Calculated properties

formula & symmetry & case & theory & average nearest-neighbor outward relaxation at the defect site [Å] & largest host-atom relaxation distance [Å] \\
\hline
ordered In$_{0.25}$Ga$_{0.5}$Al$_{0.25}$P & P$\bar{4}$m2 & neutral aluminum-on-indium antisite defect (Al$_\text{In}$), 32-atom cell & DFT-PBEsol & -0.130 & 0.131 \\
CdZn2O3 & P3m1 & neutral Cd vacancy, 24-atom cell & DFT-PBE & 0.075 & 0.163 \\
N$_3$Sc$_2$Y & Pmmm & neutral nitrogen monovacancy (V$_\text{N}$) (site 1 of 4), 24-atom cell & DFT-PBEsol & 0.080 & 0.127 \\
Al$_2$N$_3$Sc & Immm & neutral aluminum monovacancy (V$_\text{Al}$), 30-atom cell & DFT-r2SCAN & 0.146 & 0.199 \\